Crystal; Space group; Method; Remark; Formation energy per atom [eV/atom]
Sb2TiV5; P-4m2, tetragonal; r2SCAN; -; -0.28
Ba2CaEuMg2; I4/mmm, tetragonal; r2SCAN; not the ground state; -0.02
CdHgMgTe3; Imm2, orthorhombic; r2SCAN; -; -0.60
HfMoSe3Te; P3m1, trigonal; LDA; doubtful: it includes the strain energy of another functional's geometry; -0.73
Li2GaBS4; I-4; SCAN+rVV10; doubtful: it includes the strain energy of another functional's geometry; -1.10
Mo5TaV2; I4/mmm, tetragonal; r²SCAN+SOC; -; -0.12
C4KNaPt2Rb2; Cm, monoclinic; HSE06; -; -0.11
MoSi4Ti2W; Pmm2, orthorhombic; SevenNet-l3i5 (machine-learned potential); -; -0.39
TaTiCo6; P4/mmm; PBEsol; -; -0.28
La3In2; Immm; rMS-RPBEl; doubtful: it includes the strain energy of another functional's geometry; -0.49
TiWN; Imma; HSE06; -; -0.78
Al3AsBi3In; Amm2, orthorhombic; PET-OMat-S (machine-learned potential); -; 0.00
LaMgNi2Si2; P-3m1, trigonal; r2SCAN; -; -0.63
Ni4SnY; Cmmm, orthorhombic; MACE-MPA-0 (machine-learned potential); -; -0.38
AuBr3Rb4; Cmmm, orthorhombic; PBEsol; -; -1.40
Ba3In2O5Se; P4/mmm, tetragonal; revTPSS; doubtful: it includes the strain energy of another functional's geometry; -2.13